Computed values

a-Ge0.29Se0.71 was studied in DFT (r2SCAN) (remark: a learned potential made the glass), where its static k value equals 7.41.
Within r2SCAN with HSE06's shift, a-Ge0.05Te0.2Se0.75 (remark: a learned potential made the glass) is found to have a real part of the refractive index at 1550 nm of 3.096.
amorphous Ti62La30Ge8 oxide was studied in DFT (r2SCAN) (remark: a learned potential made the glass), where its static k value equals 23.5.
amorphous silicon aluminum oxynitride (Al/(Si+Al) = 0.13, N/(N+O) = 0.55) was studied in r2SCAN+rVV10 (remark: a learned potential made the glass), where its mass per unit volume equals 2.825 g/cc, its elastic modulus equals 171 GPa, its average number of nearest neighbors per cation equals 4.01, its average bond length d_avg equals 1.717 Å and its formation energy E_f equals -1.84 eV/atom.
Within DFT (r2SCAN), amorphous silicon calcium oxynitride (Ca/(Si+Ca) = 0.06, N/(N+O) = 0.94) (remark: a learned potential made the glass) is found to have a static k value of 8.80.
amorphous Al54Y36Si10 oxide was studied in a learned potential, where its density (d) equals 3.808 g/cc, its atomic density (N) equals 78.82 atoms/nm³ and its coordination number averaged over all cations equals 5.145.
Within r2SCAN with HSE06's shift, amorphous silicon aluminum yttrium oxynitride (Al/(Si+Al+Y) = 0.28, Y/(Si+Al+Y) = 0.17, N/(N+O) = 0.5) (remark: a learned potential made the glass) is found to have a calculated Tauc gap of 4.83 eV and a real part of the refractive index at 633 nm of 1.901.
Within r2SCAN+rVV10, amorphous Ge10Se80Te10 (remark: a learned potential made the glass) is found to have a mass per unit volume of 4.344 g/cc, an elastic modulus of 12.1 GPa, an average number of nearest neighbors per atom of 2.21, an average bond length d_avg of 2.411 Å and a formation energy E_f of 0.0138 eV/atom.
a-Zn0.77Ge0.13Si0.1O1.23 was studied in r2SCAN+rVV10 (remark: a learned potential made the glass), where its mass per unit volume equals 5.118 g/cc, its elastic modulus equals 88.6 GPa, its average number of nearest neighbors per cation equals 4.25, its average bond length d_avg equals 1.928 Å and its formation energy E_f equals -1.81 eV/atom.
amorphous silicon boron aluminum oxynitride (B/(Si+B+Al) = 0.23, Al/(Si+B+Al) = 0.14, N/(N+O) = 0.57) was studied in r2SCAN+rVV10 (remark: a learned potential made the glass), where its mass per unit volume equals 2.630 g/cc, its elastic modulus equals 150 GPa, its average number of nearest neighbors per cation equals 3.76, its average bond length d_avg equals 1.673 Å and its formation energy E_f equals -1.75 eV/atom.
Within r2SCAN with HSE06's shift, a-Ge0.24Sb0.08Te0.18S0.5 (remark: a learned potential made the glass; this method failed a lab check: Tauc gap, between like materials) is found to have a calculated Tauc gap of 1.44 eV.
Within a learned potential, a-Si0.85Al0.15O1.93 is found to have a density (d) of 2.246 g/cc, an atomic density (N) of 67.37 atoms/nm³ and a coordination number averaged over all cations of 4.01.
amorphous B43Si32Zn25 oxide was studied in r2SCAN with HSE06's shift (remark: a learned potential made the glass), where its calculated Tauc gap equals 5.07 eV and its real part of the refractive index at 633 nm equals 1.567.
a-Ge0.11Sb0.25Te0.29Se0.35 was studied in DFT (r2SCAN) (remark: a learned potential made the glass), where its static k value equals 24.3.
a-As0.28Sb0.08Te0.4Se0.24 was studied in r2SCAN+rVV10 (remark: a learned potential made the glass), where its mass per unit volume equals 5.229 g/cc, its elastic modulus equals 18.8 GPa, its average number of nearest neighbors per atom equals 2.45, its average bond length d_avg equals 2.631 Å and its formation energy E_f equals 0.0290 eV/atom.
Within r2SCAN+rVV10, a-Ge0.24Sb0.36S0.4 (remark: a learned potential made the glass) is found to have a mass per unit volume of 4.462 g/cc, an elastic modulus of 27.5 GPa, an average number of nearest neighbors per atom of 2.87, an average bond length d_avg of 2.533 Å and a formation energy E_f of -0.0902 eV/atom.